Simulation summary

formula & system & method & remark & standard Gibbs energy change (ΔG°, 25 °C) [kJ/mol] \\
\hline
aqueous conversion of [Zn(C3H2O4)2(H2O)]²⁻ (trigonal bipyramidal, singlet, ligand bound by 4 carboxyl O) to [Zn(C3H2O4)2]²⁻ (tetrahedral, singlet, ligand bound by 4 carboxyl O) & balanced by liquid water; ligand, in any protonation state: malonate & r2SCAN-D4/SMD//B3LYP-D4 with no outer waters & not checked against measurements & 0.3 \\
aqueous conversion of [Al(C4H5O6)(H2O)4]²⁺ (octahedral, singlet, ligand bound by 1 alcohol OH and 1 carboxyl O, protonated at alcohol O, carboxyl O and coordinated alcohol O) to [Al(C4H5O6)(H2O)5]²⁺ (octahedral, singlet, ligand bound by 1 carboxyl O, protonated at alcohol O ×2 and carboxyl O) & balanced by liquid water; ligand, in any protonation state: L-tartrate & ωB97M-V/SMD//B3LYP-D4 with 12 explicit outer waters and a learned potential's vibrations & not checked against measurements; unsure by about 10 kJ/mol & 5.0 \\